Q: What does r²SCAN+rVV10 give for one HF molecule on an unsupported monolayer of h-BN perforated by an N-centred four-atom vacancy cluster with 6 singly H-capped rim atoms?
A: The zero-point vibrational energy (ZPVE) correction at the penetration transition state, referenced to the free gas is 0.069 eV.